Formula	Symmetry	Case	Method	Surface energy γ [J/m^2]
orthorhombic ThSi (thorium monosilicide)	Cmcm, no. 63	(150) slab	r2SCAN+rVV10	1.49
triclinic NiGa16TiSn6O40(010) surface	P1, no. 1	no spin	r²SCAN	1.07